Calculations on C4H3N3O4Zn (Pca2_1) with r2SCAN+rVV10 yield an E_exf per unit area of 14.2 meV/Å², a per-atom exfoliation energy of 23 meV per atom, a monolayer IP of 6.72 eV and a monolayer electron affinity of 3.97 eV.
Calculations on BrIOPa (R3m) with r2SCAN+rVV10 yield an E_exf per unit area of 16.3 meV/Å², a per-atom exfoliation energy of 53 meV per atom, an electrostatic potential step across the monolayer of 0.33 eV and a M_tot (monolayer) of 1 μB per formula unit.